Cs3Al12O5N9 in P-42m, tetragonal was studied in HSE06, where its calculated band gap Eg equals 0.00 eV. Within r2SCAN+U, mercury(II) metavanadate in C2/m, monoclinic is found to have a calculated band gap Eg of 2.58 eV. SrFe2OS2 in Pmmn, orthorhombic was studied in HSE06, where its calculated band gap Eg equals 2.46 eV. CsAsSe2 in P2_1/c, monoclinic (start: r²SCAN) was studied in GW (G₀W₀@r2SCAN), where its calculated band gap Eg equals 2.90 eV. WFeSi in Ama2, orthorhombic was studied in r²SCAN, where its calculated band gap Eg equals 0.00 eV. Ba7YF17 in F-43m, cubic was studied in HSE06, where its calculated band gap Eg equals 8.24 eV. MgTa2N in P6_3/mmc, hexagonal was studied in r²SCAN, where its calculated band gap Eg equals 0.00 eV. Cu2NiSn in Pmn2_1, orthorhombic was studied in HSE06, where its calculated band gap Eg equals 0.00 eV. Within HSE06, 4H-indium(III) nitride is found to have a calculated band gap Eg of 0.59 eV. Experiment gives InN (phase not stated) a band gap of 0.7 eV (approximate, revised value). Within r²SCAN, Ti2TcNiCuGa in P3m1, trigonal is found to have a calculated band gap Eg of 0.00 eV. Ba12Zr9Mo2O36 in Cmmm, orthorhombic was studied in HSE06, where its calculated band gap Eg equals 3.38 eV. chalcopyrite zinc tin nitride in I-42d, tetragonal was studied in HSE06, where its calculated band gap Eg equals 1.19 eV. Bi8In3IrTa4O28 in P1, triclinic was studied in HSE06, where its calculated band gap Eg equals 2.38 eV. ScTaFe4 in P-6m2, hexagonal was studied in r²SCAN, where its calculated band gap Eg equals 0.00 eV. double perovskite strontium zinc tungstate in P2_1/c, monoclinic was studied in HSE06, where its calculated band gap Eg equals 4.59 eV. Within HSE06, thallium(I) orthovanadate in I-42m, tetragonal is found to have a calculated band gap Eg of 1.86 eV. Within HSE06, LaSiTe3 in R-3, rhombohedral is found to have a calculated band gap Eg of 1.66 eV. Within HSE06, Cs8Zr4Ti6Si6O35Te in P1, triclinic is found to have a calculated band gap Eg of 3.73 eV. Within HSE06, aluminium oxyhydroxide in P2_1/m, monoclinic is found to have a calculated band gap Eg of 7.65 eV. Ca3Sc4O9 in C2/m was studied in r²SCAN, where its calculated band gap Eg equals 3.40 eV. Within HSE06, thallium tetrathiophosphate in Pnma, orthorhombic is found to have a calculated band gap Eg of 2.63 eV. When it is measured, the band gap is 2.2 eV (from P K emission and absorption edges, error 0.3 eV, X-ray emission and absorption). LiZn6Al17Te32 in P1 was studied in HSE06, where its calculated band gap Eg equals 2.16 eV. SiTe in R3m was studied in HSE06, where its calculated band gap Eg equals 0.19 eV. When SiTe (amorphous) is measured, the optical gap is 1.24 eV (mobility edge to mobility edge transition, pump-probe reflectivity). Ag2SiTeO6 in R3, rhombohedral was studied in HSE06, where its calculated band gap Eg equals 2.47 eV. Within r2SCANh, GaAl(BO3)2 in R-3, rhombohedral is found to have a calculated band gap Eg of 6.97 eV. LiAlTiO4 in P4_122, tetragonal was studied in DD-r2SCANH, where its calculated band gap Eg equals 6.98 eV. Within HSE06, LiAgZnSiO4 in I-4, tetragonal is found to have a calculated band gap Eg of 2.87 eV. Ba5P3 in Pnma was studied in HSE06, where its calculated band gap Eg equals 0.00 eV. Within DD-r2SCANH with spin-orbit coupling, K5Mo4AsO16 in P-1, triclinic is found to have a calculated band gap Eg of 6.06 eV. Within r²SCAN, TlInF4 in Pbcm, orthorhombic is found to have a calculated band gap Eg of 3.87 eV. Cs2PdS in Cmcm, orthorhombic was studied in HSE06 with spin-orbit coupling, where its calculated band gap Eg equals 1.25 eV. Within HSE06, GaAl3Sb4 in R3m, rhombohedral is found to have a calculated band gap Eg of 1.32 eV.